Simulation summary

When the reaction Al(dmae)2* + F* → Al vacancy + AlF(dmae)2(g) (dmae = 2-dimethylaminoethoxide) at a top Al atom (originally bonded to 3 F and 3 O) on α-Al$_2$O$_3$(0001) slab with a fluorinated surface holding 10.2 F per nm² (reconstructed surface, 1.37 nm² cell) is calculated with rev-vdW-DF2//r2SCAN+rVV10 (remark: not checked against measurements; the surface has many rebuilt forms, and lower ones may exist), the E$_{des}$ of the etch product is 5.64 eV.

We ran rev-vdW-DF2//r2SCAN+rVV10 on the reaction Ga(C2H5)3* → Ga vacancy + Ga(C2H5)3(g) at a top Ga atom (originally bonded to 5 F) on amorphous GaF3 (1.39 nm² cell) (remark: not checked against measurements; a state may be metastable; one site of one small amorphous model) and found that its E$_{des}$ of the etch product is 2.13 eV.

When the reaction Hf(CO)* + 4 F* → HfF4(CO)(g) at the added Hf atom (originally bonded to 6 F) on HfF4(100) with one added HfF4 unit (1.52 nm² cell) is calculated with HSE06-D3(BJ)//r2SCAN+rVV10 (remark: not checked against measurements), the E$_{des}$ of the etch product is 1.90 eV.

When the reaction Hf(Me2amd)3* + F* → Hf vacancy + HfF(Me2amd)3(g) (Me2amd = N,N'-dimethylacetamidinate) at a top Hf atom (originally bonded to 6 F; already out on the surface, 6.3 Å from its lattice site) on fluorinated m-HfO$_2$(-111) with 18.3 F/nm² (reconstructed surface, 1.31 nm² cell) is calculated with RPBE//r2SCAN+rVV10 (remark: not checked against measurements; the surface has many rebuilt forms, and lower ones may exist; the surface is metastable, as it has a lower form), the E$_{des}$ of the etch product is -0.29 eV.

We ran ωB97M-V//r2SCAN+rVV10 on the reaction Mg(CF3COO)* + F* → Mg vacancy + MgF(CF3COO)(g) at a top Mg atom (originally bonded to 5 F) on MgF$_2$ (110) (surface unit cell of 1.58 nm²) (remark: not checked against measurements) and found that its E$_{des}$ of the etch product is 6.03 eV.

When the reaction Sn(dmae)* + 3 F* → Sn vacancy + SnF3(dmae)(g) (dmae = 2-dimethylaminoethoxide) at a top Sn atom (originally bonded to 5 O and 1 F) on fluorinated rutile SnO$_2$(110) slab with 9.3 surface F per nm² (surface unit cell of 1.29 nm²) is calculated with rev-vdW-DF2//r2SCAN+rVV10 (remark: not checked against measurements; a ligand is more a radical than an anion; a state may be metastable; its electronic state is in doubt; sensitive to the slab's thickness), the E$_{des}$ of the etch product is 4.96 eV.

When the reaction Sn(CF3COO)2* + 2 F* → Sn vacancy + SnF2(CF3COO)2(g) at a top Sn atom (originally bonded to 6 F) on SnF$_4$ (001) (surface unit cell of 1.65 nm²) is calculated with RPBE//r2SCAN+rVV10 (remark: not checked against measurements; a state may be metastable), the E$_{des}$ of the etch product is 1.02 eV.

When the reaction Hf(C2H5)3* + F* → Hf vacancy + HfF(C2H5)3(g) at a top Hf atom (originally bonded to 6 F) on HfF4(-111) (1.78 nm² cell) is calculated with r2SCAN+rVV10 (remark: not checked against measurements), the E$_{des}$ of the etch product is 2.42 eV.

We ran RPBE//r2SCAN+rVV10 on the reaction Al(CH3COO)* + 2 F* → AlF2(CH3COO)(g) at the added Al atom (originally bonded to 5 F) on α-AlF3(01-12) with one added AlF3 unit (1.92 nm² cell) (remark: not checked against measurements; a state may be metastable) and found that its E$_{des}$ of the etch product is 1.64 eV.

We ran RPBE//r2SCAN+rVV10 on the reaction Ge(HCOO)4* + 4 H* (on O) → Ge vacancy holding 4 H + Ge(HCOO)4(g) at a top Ge atom (originally bonded to 5 O) on adsorbate-free rutile-type GeO$_2$(110) (surface unit cell of 1.43 nm²) (remark: not checked against measurements; a state may be metastable; sensitive to the slab's thickness) and found that its E$_{des}$ of the etch product is -0.07 eV.

When the reaction Ni(CH3COO)* → Ni(CH3COO)(g) at the added Ni atom (originally bonded to 3 Ni) on Ni(111) with an adatom (surface unit cell of 1.30 nm²) is calculated with r2SCAN+rVV10 (remark: not checked against measurements), the E$_{des}$ of the etch product is 3.74 eV.

We ran HSE06-D3(BJ)//r2SCAN+rVV10 on the reaction ZnBr2* → ZnBr2(g) at the added Zn atom (originally bonded to 5 F) on ZnF$_2$(110) slab with one more ZnF$_2$ unit (surface unit cell of 1.65 nm²) (remark: not checked against measurements) and found that its E$_{des}$ of the etch product is 1.65 eV.

We ran rev-vdW-DF2//r2SCAN+rVV10 on the reaction Zr(OiPr)* + 3 F* → Zr vacancy + ZrF3(OiPr)(g) at a top Zr atom (originally bonded to 6 F) on (100) surface of β-ZrF$_4$ (surface unit cell of 1.54 nm²) (remark: not checked against measurements) and found that its E$_{des}$ of the etch product is 3.08 eV.

We ran rev-vdW-DF2//r2SCAN+rVV10 on the reaction Ni(PMe3)2* + 2 F* → Ni vacancy + NiF2(PMe3)2(g) at a top Ni atom (originally bonded to 5 F) on NiF$_2$ (110) (surface unit cell of 1.20 nm²) (remark: not checked against measurements; its electronic state is in doubt) and found that its E$_{des}$ of the etch product is 3.63 eV.

When the reaction Li(N2H4)* + F* → Li vacancy + LiF(N2H4)(g) at a top Li atom (originally bonded to 5 F) on LiF(100) (1.18 nm² cell) is calculated with r2SCAN+rVV10 (remark: not checked against measurements), the E$_{des}$ of the etch product is 3.69 eV.

We ran rev-vdW-DF2//r2SCAN+rVV10 on the reaction Mg(PF3)2* + 2 Cl* → Mg vacancy + MgCl2(PF3)2(g) at a top Mg atom (originally bonded to 5 Cl) on MgCl2(10-14) (1.56 nm² cell) (remark: not checked against measurements; a state may be metastable) and found that its E$_{des}$ of the etch product is 2.33 eV.

We ran ωB97M-V//r2SCAN+rVV10 on the reaction Ga(NH2)* + 2 F* → Ga vacancy + GaF2(NH2)(g) at a top Ga atom (originally bonded to 3 F and 2 O) on fluorine-passivated β-Ga$_2$O$_3$(010) with 11.6 fluorine atoms per nm² (surface unit cell of 1.37 nm²) (remark: not checked against measurements; the surface is metastable, as it has a lower form) and found that its E$_{des}$ of the etch product is 5.61 eV.

When the reaction Cu(NMe2)* + Cl* → Cu vacancy + CuCl(NMe2)(g) at a top Cu atom (originally bonded to 4 Cl) on CuCl$_2$ (001) (surface unit cell of 1.67 nm²) is calculated with r2SCAN+rVV10 (remark: not checked against measurements; a lower magnetic state may exist), the E$_{des}$ of the etch product is 2.74 eV.

We ran HSE06-D3(BJ)//r2SCAN+rVV10 on the reaction FeCl2* + F* → Fe vacancy + FeFCl2(g) at a top Fe atom (originally bonded to 5 F) on fivefold-coordinated site on FeF$_3$(01-12) (surface unit cell of 1.33 nm²) (remark: not checked against measurements; a state may be metastable) and found that its E$_{des}$ of the etch product is 3.40 eV.

When the reaction LaCl3(NH3)2* + 3 H* (on O) → La vacancy holding 3 H + LaCl3(NH3)2(g) at a top La atom (originally bonded to 6 O) on pristine hexagonal La$_2$O$_3$(0001) (surface unit cell of 1.20 nm²) is calculated with HSE06-D3(BJ)//r2SCAN+rVV10 (remark: not checked against measurements; a state may be metastable), the E$_{des}$ of the etch product is 4.52 eV.

We ran r2SCAN+rVV10 on the reaction Co(N2H4)2* + 2 Cl* → CoCl2(N2H4)2(g) at the added Co atom (originally bonded to 4 Cl) on CoCl$_2$(10-14) slab with one more CoCl$_2$ unit (surface unit cell of 1.49 nm²) (remark: not checked against measurements; another spin state is close in energy) and found that its E$_{des}$ of the etch product is 2.47 eV.

We ran r2SCAN+rVV10 on the reaction La(acnac)3* → La vacancy + La(acnac)3(g) (acnac = 4-iminopent-2-en-2-olate) at a top La atom (originally bonded to 9 F) on LaF$_3$ (0001) (surface unit cell of 1.33 nm²) (remark: not checked against measurements; a state may be metastable; crowded by its periodic images) and found that its E$_{des}$ of the etch product is 4.68 eV.

We ran ωB97M-V//r2SCAN+rVV10 on the reaction Sc(CF3COO)3* → Sc vacancy + Sc(CF3COO)3(g) at a top Sc atom (originally bonded to 5 F) on ScF3(100) at its fivefold site (1.62 nm² cell) (remark: not checked against measurements; a state may be metastable; includes a rearrangement of the surface; the vacancy's form may be peculiar to r2SCAN+rVV10) and found that its E$_{des}$ of the etch product is 6.23 eV.

We ran rev-vdW-DF2//r2SCAN+rVV10 on the reaction Pd(OCH3)* + Cl* → Pd vacancy + PdCl(OCH3)(g) at a top Pd atom (originally bonded to 4 Cl) on α-phase PdCl$_2$(110) (surface unit cell of 1.55 nm²) (remark: not checked against measurements) and found that its E$_{des}$ of the etch product is 4.50 eV.